First-principles data

An O atom (bonded to 4 Zn; 3.55 Å from the defect) at interstitial H (charge -1; as a hydroxyl; nearest metals Zn at 2.5 Å, Zn at 2.6 Å, In at 2.6 Å, In at 2.8 Å and Ga at 2.9 Å) in amorphous-phase InGaZnO4 was studied in r2SCAN (remark: not checked against measurements; a learned potential made the glass; metals trap two of the electrons, and in HSE06 such forms are almost never as stable as charge +1; includes a lasting rearrangement of the glass; without the cell's charged background, about 0.2 eV higher per unit of positive charge; with the core hole its sign may differ), where its initial-state O 1s binding-energy shift (relative to its element's mean in the defect-free film) equals 0.09 eV and its initial-state O 1s binding-energy shift (relative to the same atom without the defect) equals -0.02 eV.
gaseous RuF2Cl⁺ (quintet, cation of: chlorodifluororuthenium) was studied in B2GP-PLYP-D3(BJ)//ωB97X-D3(BJ) (remark: the singlet is spin-contaminated, so the true gap may differ much; a ground state's spin is unsure), where its electronic energy of the singlet relative to the quintet equals 0.49 eV.
wurtzite AlN doped with Hf (6.25% of cation sites), charge-compensated by cation vacancies (2.08% of cation sites) ((0001) film at -3% biaxial strain, one quasi-random Al44Hf3N48 cell) was studied in LDA (remark: not checked against measurements), where its static permittivity perpendicular to c (at fixed strain) equals 8.38 and its static permittivity along c (at fixed strain) equals 9.90.
A surface Zr atom (bonded to 7 O; 1.4 Å below the adsorbate-free surface's top heavy atom) beside reacted ClF3 (split into ClF (on O and Zr) and 2 × F (on Zr)) on clean monoclinic ZrO2(-111) surface (coverage 0.75 per nm²) was studied in HSE06 ΔSCF on r2SCAN+rVV10 geometries (remark: its lab check passed, but had no case like this; other products may be lower; less sure for a transition metal in a compound), where its core-level Zr 3d5/2 binding-energy shift (relative to the substrate's own line) equals 0.07 eV.
The etch step (*C)3SiH + H2O(g) + H2O(g) → (*C)3Si(OH) + H2(g) + H2O(g) (H2O replacing H, with a second H2O as the proton's relay) on 4H-SiC(0001) surface with each topmost Si atom terminated by one H atom (0.98 nm² cell) was studied in transition-state theory on rev-vdW-DF2//r2SCAN+rVV10 (remark: r2SCAN+rVV10 missed its lab check on barriers; on the hexagonally stacked one of this polytype's two terraces), where its log10 of the rate constant of crossing the barrier in s⁻¹ (from the adsorbed state, 25 °C) equals -11.1, its log10 of the rate constant of crossing the barrier in s⁻¹ (from the adsorbed state, 250 °C) equals -2.8 and its log10 of the rate constant of crossing the barrier in s⁻¹ (from the adsorbed state, 600 °C) equals 1.5.
A surface Ir atom (bonded to 9 Ir, and to C of the adsorbate; 1.2 Å below the adsorbate-free surface's top heavy atom) beside the adsorbed product of the step RuCp2 → Ru(C5H5)* + C5H5* on Ir(111), with a quarter layer of O in fcc hollows (2×2) (coverage 0.98 per nm²) was studied in RPBE ΔSCF on r2SCAN+rVV10 geometries (remark: its lab check passed, but had no case like this; the product may have lower forms), where its core-level Ir 4f7/2 binding energy (from the Fermi level, calibrated to one measured line) equals 60.57 eV and its core-level Ir 4f7/2 binding-energy shift (relative to the substrate's own line) equals -0.24 eV.
Within ωB97X-D3(BJ), gaseous Se(iPr)Cl (name: chloro(isopropyl)selenium) is found to have a zero-point energy of 2.618 eV.
a fully strained (unrelaxed in-plane) epitaxial Rh layer on Cu(100) was studied in r2SCAN+rVV10, where its biaxial misfit strain (positive if stretched) (against its own fcc (100)) equals -6.0 %.
Within PBEsol on r2SCAN+rVV10 geometries, the 180° domain boundary on (10-10) in wurtzite Al0.917In0.083N (the zigzag inversion boundary IDB*, one random arrangement of 216 sites) (remark: not checked against measurements) is found to have a wall energy of 240 mJ/m² and a mean barrier for the wall to move one step, held flat of 536 mJ/m².
The reaction Si-N + HF → Si-F + H-N of one molecule with one Si-N bond in amorphous Si28B24N54C8H10 cell representing SiBCN with 8 at.% H (at one 1.8 Å bond picked for a low transition state, with the attacked Si bonded to 3 N and 1 C, and the leaving N to 3 Si at angles of 100° and 107° to the bond, before the molecule comes) was studied in r2SCAN+rVV10 (remark: the glass is a bond-switching model), where its Bader charge of the attacked Si equals 2.99 e and its Bader charge of the leaving N equals -2.25 e.
Within r2SCAN, Cu on Zn's site in wurtzite ZnO [P63mc] (in its lowest form at each charge) (remark: not checked against measurements) is found to have a lowest principal value of the elastic dipole (positive if it expands the crystal) (charge +1, Fermi level at the valence band top) of -0.5 eV, a middle principal value of the elastic dipole (positive if it expands the crystal) (charge +1, Fermi level at the valence band top) of -0.5 eV and a highest principal value of the elastic dipole (positive if it expands the crystal) (charge +1, Fermi level at the valence band top) of 1.4 eV.
NH3-assisted hydrolysis of the Si–N bond in the silicon nitride cluster model SiF3-N(SiH3)2 in aqueous solution (3 further explicit waters, etchant at 1 mol/L, associative path) was studied in LC-ωPBE-D3(BJ)/SMD//B3LYP-D4 (remark: this method missed its lab check; no saddle was found, so a constrained structure stands in for it), where its Gibbs energy of the first transition state relative to the separated reactants (Si-O forms, 25 °C) equals 36.3 kJ/mol.